| Compound | Method | Internuclear separation of the reacting Hf–I bond in the first reactant [angstrom] | Hf–I Mayer bond order in the first reactant (reacting bond) | Hf Hirshfeld charge (first reactant) [e] | Length of the silicon–hydrogen bond that reacts in the second reactant [angstrom] | Mayer bond order of the reacting Si-H bond in the second reactant | Si Hirshfeld charge (reactant 2) [e] |
|---|---|---|---|---|---|---|---|
| gas-phase ligand-exchange reaction HfHI3 + SiH4 → HfH2I2 + SiH3I | ωB97X-D3(BJ) | 2.64 | 1.23 | 0.46 | 1.48 | 0.96 | 0.29 |